DFT results

We ran r2SCAN+rVV10 on the 2H polytype of WSe2 (P63/mmc) with oxygen replacing 6.25% of the selenium (2.0×10²¹ dopant atoms per cm³) (bulk, supercell model with neutral dopants, fixed undoped r2SCAN+rVV10 lattice, Wyckoff site symmetry 3m) (remark: not checked against measurements) and found that its mean nearest-neighbor distance of O is 2.094 Å, its displacement of O from the lattice site is 0.59 Å and its mean nearest-neighbor distance of the replaced atom in the undoped host is 2.533 Å. When heavily oxygen-doped 3C-SiC (F-43m) with 1.56% silicon-site substitution (7.6×10²⁰ cm⁻³) (periodic array of neutral dopants, at the undoped r2SCAN lattice, site symmetry mm2) is calculated with DFT (r2SCAN) (remark: not checked against measurements), the mean nearest-neighbor distance of O is 2.007 Å, the shortest nearest-neighbor distance of O is 1.554 Å, the longest nearest-neighbor distance of O is 2.460 Å, the displacement of O from the lattice site is 0.47 Å, the magnetic moment per dopant is 2 μB and the mean nearest-neighbor distance of the replaced atom in the undoped host is 1.887 Å.